Calculated properties

optPBE-vdW predicts that a neutral Mn-site vacancy (VMn) (site 2 of 2) in Mn₃Ge (I4/mmm) (32-atom supercell, Mn-rich conditions) (remark: doubtful: it includes the strain energy of another functional's geometry) has a formation enthalpy of 1.04 eV.

WC gives a neutral C-site vacancy (VC) in Si₄C (C2/m) (30-atom supercell, Si-rich conditions) (remark: doubtful: it includes the strain energy of another functional's geometry) a formation enthalpy of 0.64 eV.

DFT (PBEsol) predicts that a neutral Sr-site vacancy (VSr) in SrHfCu₄Al₂ (P6̄m2) (32-atom supercell, referenced to the pure elements) has a formation enthalpy of 2.91 eV.

SevenNet-0 (machine-learned potential) predicts that a neutral Co-site vacancy (VCo) in Nb₃Mo₃CoAl (R3) (32-atom supercell, referenced to the pure elements) has a formation enthalpy of 2.20 eV.